DFT results

| Compound | System | Theory | Remark | Result |
|---|---|---|---|---|
| (101) face of α-cristobalite (SiO2) bearing 4.9 single silanols (≡Si–OH) per square nanometre | reaction O-H* + Ti(OEt)4 → O-Ti(OEt)3* + EtOH (first ligand exchange), simulation cell of area 1.63 nm² | r2SCAN+rVV10 | - | energy of the slab's highest occupied state with respect to vacuum after reaction and desorption of any gaseous byproduct -6.73 eV; E_LUMO of the reacted slab vs. vacuum (any gas-phase product removed) -2.61 eV; outward dipole of the supercell after the reaction and removal of any gaseous by-product, minus that of the pre-reaction surface 0.39 e Å |
| β-Si3N4(0001) with 6.0 NH2 and 6.0 NH per nm² | reaction N-TaCl4* + N2H4 → N-TaCl3(NHNH2)* + HCl (co-reactant's ligand exchange; following N-H* + TaCl5 → N-TaCl4* + HCl; the grafted Ta is bonded to one N of the surface; one surface proton has also moved), 1.50 nm² cell | r2SCAN+rVV10 | - | top of the slab's occupied states referenced to vacuum before the step -5.93 eV; E_LUMO − E_vac of the slab before reaction -3.45 eV |
| Ge(110), with one H on each top Ge atom | etch step (*Ge)(*GeH)2GeF + HF(g) + NH3(g) → (*GeH)2GeF2 + *GeH + NH3(g) (HF breaking the Ge-Ge back bond, with NH3 as the proton's relay), 1.36 nm² cell | r2SCAN+rVV10 | its k-points omit Γ, so the gap may be too wide | highest occupied orbital energy of the initial slab on the absolute vacuum scale -5.18 eV; vacuum-aligned LUMO level of the starting slab -3.05 eV; slab HOMO energy vs. vacuum after reaction, with any gas-phase product removed -5.57 eV; E_LUMO − E_vac of the slab (after the step, any gaseous product desorbed) -3.42 eV |